Calculated properties

Within DFT-HSE06, Sn₂SiSe₄ (space group Cm) is found to have an average nearest-neighbor distance for selenium atoms of 2.280 Å.
Ba2CaB2Se3S3 (space group P1) was studied in DFT-HSE06, where its average nearest-neighbor distance for selenium atoms equals 1.955 Å.
Ba2SiSe4 (space group P21/m) was studied in DFT-HSE06, where its average nearest-neighbor distance for selenium atoms equals 2.264 Å.